Simulation summary

formula; system; method; breaking Zn-O bond distance at the TS [angstrom]; ν‡ (magnitude of the imaginary frequency, fixed slab) [1/cm]; q_ads(TS), net Bader charge [e]; zero-point vibrational energy correction to the forward reaction barrier [eV]
acac ligand loss from Zn(acac)* to give Zn* + acac* on Pt(111); acac: acetylacetonate; rev-vdW-DF2; 2.71; 62; 0.32; -0.03